isolated slab with 5 metal-atom layers built from bulk P42/nmc ZrO₂ in the (101) orientation, 4 oxygen per 45 Å² of each face exchanged for 2 fluorine apiece, indices for lattice parameters 3.6, 3.6 and 5.2 Å by r2SCAN+rVV10 (remark: not checked against measurements; it may have no barrier to the lower form; only metastable) => diagonal component of the surface stress tensor along the 7.19 Å cell edge (tension positive) 0.85 N/m, surface stress in the in-plane direction orthogonal to the 7.19 Å edge of the surface cell (positive values tensile) 3.95 N/m, absolute value of the shear surface stress τ_xy with x parallel to the 7.19 Å lattice vector 0.05 N/m